O vacancy near an interface of the HfO2/SiO2/Si(001) stack, 0.3 Å into the Si from interface 1, the upper (001) face of Si against SiO2, total charge 0, reaction: Si-Si + NH3 → Si-NH2 + H-Si; r²SCAN (remark: one path at one site in one model; not checked against measurements); forward barrier: 3.81 eV; reverse barrier: 1.34 eV; reaction energy (final less initial state): 2.47 eV
an interstitial N2 molecule in amorphous InGaZnO4 of low density (5.24 g/cm³), charge 0, as an N2 molecule, with N bonded to Zn at 2.26 Å, and N bonded to no metal; r²SCAN (remark: a learned potential made the glass); N-N bond length: 1.093 Å; highest harmonic wavenumber of the defect's atoms, with the host held: 2406 cm-1; mean Bader charge of that N: -0.01 e
amorphous SiO2 surface at a coverage of 4.1 OH per nm², O atom (in CH3O3S; bonded to S; one of 2 alike) of the adsorbed product of the step OH* + MeSO3H → O3SMe* + H2O, surface coverage 0.69 nm⁻²; r²SCAN ΔSCF on r²SCAN+rVV10 geometries (remark: its lab check passed, but had no case like this; one small patch, and a learned potential made the glass; the surface is metastable, as it has a lower form; the product may have lower forms); core-level O 1s binding energy (from the vacuum level of the adsorbate-free surface, calibrated to one measured line): 538.23 eV; core-level O 1s binding-energy shift (relative to the substrate's own line): 0.02 eV; initial-state part of the O 1s shift (relative to the substrate's own line): 0.02 eV; final-state (screening) part of the O 1s shift (relative to the substrate's own line): 0.00 eV
amorphous multicomponent oxide with In, Ga and Zn cations in a mole ratio of 1:1:4, O atom (neighbours Ga at 1.86 Å (which has 4 O), Ga at 1.91 Å (4 O), Zn at 2.06 Å (4 O)), non-defective cell, melt-quench realization 3; LAK ΔSCF on r²SCAN geometries (remark: not checked against measurements; a learned potential made the glass); core-level O 1s binding-energy shift (relative to its element's mean in the defect-free film): 0.25 eV
orthorhombic dinickel silicide in Pnma, slip on (101) with slip vector [010], interplanar spacing at the slip plane 0.77 Å, lattice parameters b < a < c; RPBE on r²SCAN geometries (remark: not checked against measurements); unstable stacking fault energy (also relaxed sideways): 618 mJ/m²
2H-WSe2 in P63/mmc, Er on W's site; r²SCAN+rVV10 with HSE06 band edges (remark: this method missed its lab check); highest stable charge: 0.00 e
polar o-HfO2 co-doped on the cation sublattice with Sc (6.25%) and W (3.12%), mechanically free, single Hf29Sc2WO64 SQS, monodomain, long axis as 1, polarization as 3, sign of P taken from the fluorite reference; r²SCAN+rVV10 (remark: not checked against measurements); elastic constant C44: 96 GPa; elastic constant C55: 95 GPa; elastic constant C66: 137 GPa
a shorted capacitor of tetragonal (P4mm) PbZr0.5Ti0.5O3 (001) between SrO-ended SrIrO3(001) electrodes, 17 cation planes thick, ending in (Zr,Ti)O2, ordered alloy, cubic perovskite SrIrO3 strained to fit the film, abrupt single-domain model; TASK on r²SCAN+rVV10 geometries (remark: not checked against measurements; sensitive to spin; a band edge is near the Fermi level in r2SCAN+rVV10, so carriers may spill into the film); out-of-plane electric field in the film (negative if it opposes the polarization): -7.2 MV/cm
the gas-phase dissociation BH2(OMe) → BH2 + OCH3; B2GP-PLYP-D3(BJ)//ωB97X-D3(BJ) (remark: not checked against measurements); bond dissociation energy at 0 K: 5.96 eV
zinc blende aluminum arsenide, hydrogen at an interstitial site (H_i), q = +1, defect density 1×10²⁰ cm⁻³, RTA at 300 K, without phonon-carrier scattering; PBEsol (partly with r²SCAN force constants) + T-matrix and Boltzmann transport (remark: the same calculation in r2SCAN missed its lab check on dopants that give free carriers; the defect's scattering is probably a little low; rough, as an atom is too loosely held to be harmonic); phonon frequency (below which 50% of the heat is carried): 2.9 THz; phonon mean free path (below which 50% of the heat is carried): 44 nm
tetragonal V4Zn5 in I4/mmm; rev-vdW-DF2; shortest V-V distance: 2.515 Å; shortest V-Zn distance: 2.670 Å; shortest Zn-Zn distance: 2.557 Å
Mo in Im-3m, jump of one solute Sn atom into a neighboring Mo vacancy, 2.73 Å jump with fractional vector 0.5, 0.5, 0.5; PBEsol + a wind-force scattering model (remark: the same calculation in r2SCAN missed its lab check; its sign is often wrong in transition metals); electron-wind coefficient K, the wind's effective charge times the resistivity (negative if pushed along the electron flow) (current along the jump): 57 μΩ cm
polar orthorhombic (Pca21) Hf0.5Zr0.5O2 with Ga on 6.25% of the cation sites and compensating vacancies on 1.56% of the O sites, (001) film at +1% biaxial strain, one quasi-random Hf15Zr15Ga2O63 cell, single domain, axis 1 the long one and 3 along the polarization as counted from fluorite; r²SCAN+rVV10 (remark: not checked against measurements); piezoelectric constant d33,f of a clamped film (along its normal): -4.08 pm/V
an adlayer of C2H5 on Al/Sc-terminated Al3Sc(111), 1.16 nm² cell; rev-vdW-DF2 (remark: not checked against measurements); mean formation energy per adsorbate (7.7 per nm², against CH4(g) and H2(g)): 1.44 eV; mean formation energy per adsorbate (8.6 per nm², against CH4(g) and H2(g)): 1.61 eV; mean formation energy per adsorbate (10.3 per nm², against CH4(g) and H2(g)): 1.90 eV
a-Ga2O3, O atom (bonded to 3 Ga; 2.80 Å from the defect) at interstitial H (charge +1; as a hydroxyl; nearest metals Ga at 2.3 Å, Ga at 2.6 Å, Ga at 2.7 Å, Ga at 2.8 Å and Ga at 2.9 Å); LAK on r²SCAN geometries (remark: such values missed their lab check; a learned potential made the glass; includes a lasting rearrangement of the glass); quadrupole coupling C_Q of ¹⁷O: 5.97 MHz
reaction Ir(EtCp)(cod)(g) + 15 HCOOH(g) → Ir(s) + 30 CO(g) + 51/2 H2(g), cod: 1,5-cyclooctadiene; ωB97M(2) with measured sublimation enthalpies (remark: the same calculation in ωB97M-V missed its lab check); reaction enthalpy at 298 K: 24.19 eV
isolated neutral Ca–Te atom pair, lowest electronic state found, head-on collision, vs. center-of-mass energy; scalar-relativistic Hartree-Fock (remark: not checked against measurements); distance of closest approach (at 1 eV): 2.231 Å; distance of closest approach (at 3 eV): 2.092 Å; distance of closest approach (at 10 eV): 1.828 Å; distance of closest approach (at 30 eV): 1.512 Å; distance of closest approach (at 100 eV): 1.169 Å; distance of closest approach (at 300 eV): 0.869 Å
4H-silicon carbide, titanium dopant on a silicon site neighboring a carbon vacancy defect (Ti_Si–Vac_C), 4H polytype, charge -1, spin 1/2, on the hexagonal site of C and the quasi-cubic site of Si, about Cs symmetry, nucleus: Ti with 3 C at 2.07 to 2.19 Å and 1 Si at 2.63 Å, part of the defect and with the most spin; r²SCAN on HSE06 geometries (remark: transition-metal guests' couplings missed their lab check; much of the isotropic part may be the PAW potential's error; the orbital term is left out, and may be large; in a test radical the isotropic part was over 25% off the all-electron value); isotropic ⁴⁷Ti hyperfine coupling a: -7.27 MHz
bare Rh(111), surface Rh atom (bonded to 9 Rh, and to Zn of the adsorbate; level with the adsorbate-free surface's top heavy atom; one of 3 alike) beside reacted ZnMe2 (split into CH3Zn (on Rh) and CH3 (on Rh)), coverage 1.01 per nm²; r²SCAN on r²SCAN+rVV10 geometries (remark: other products may be lower); Bader charge of Rh (ground state): -0.14 e; Bader charge of Rh (with the core hole, counting its charge): -0.23 e
Si–O bond-breaking step in the wet etching of SiO2 (modeled by the Si(OH)3-OSiH3 cluster) by aqueous HF with acetic acid, explicit solvation by 3 extra waters, 1 molar etchant in preassociated form, associative channel; ωB97M-V/C-PCM//B3LYP-D4 (remark: this method missed its lab check; the change with temperature is unreliable); log10 of the Eyring rate per bond in s⁻¹ (80 °C, 1 mol/L of preassociated etchant): 3.1
rutile cell of 16 TiO2 formula units with 2 Ti replaced with Al and 1 O atom removed, fully strained (110) epilayer on SnO2, lowest-energy configuration sampled, SG P1, axes as in ideal rutile, a ≤ b; LDA (remark: not checked against measurements; the rutile cell can't hold a distortion that may lower it; for one orientation of the dopants; the cell is polar, so this may be a frozen ferroelectric's response; undoped rutile TiO2 comes out much too soft; includes local shifts around the defects); ionic polarization from formal charges: 6.6 μC/cm²
rutile germanium dioxide, tantalum dopant on a germanium site (Ta_Ge); r²SCAN; unpaired electrons (charge +1): 0.0; unpaired electrons (charge 0): 1
reaction (Cp)* → cyclo[CCHCHCHCH]* + H* on Si-terminated IrSi(011) (axes b < a < c); RPBE//rev-vdW-DF2; activation barrier from the adsorbed reactant: 1.11 eV
gas-phase dissociation Si(O)HMe → Si(O)H + CH3; PBE0-D3(BJ)//ωB97X-D3(BJ) (remark: not checked against measurements); bond dissociation energy at 0 K: 3.50 eV